baddeleyite-type hafnium oxide, Li–Mg complex (Li(i)–Mg(Hf)), defect charge of -1; DFT-r2SCAN; q_Bader(O) for one atom 1.7 Å from the defect center -1.36 e; q_Bader(O) for one atom 1.8 Å from the defect center -1.36 e; q_Bader(O) for one atom 1.9 Å from the defect center -1.41 e; q_Bader(O) for one atom 2.5 Å from the defect center -1.34 e; O Bader charge (mean of 2 atoms, 2.8 Å from defect centre) -1.35 e; q_Bader(O) for one atom 2.9 Å from the defect center -1.34 e